First-principles data

sigma-5 (310)[001] symmetric tilt grain boundary in fcc Ir with C impurity, most stable site, one solute atom per 0.94 nm²; r2SCAN meta-GGA; r_min(C–Ir) measured from the solute: 2.02 Å; C solute charge from Bader analysis: -0.59 e; Voronoi cell volume of the C solute: 10.5 Å^3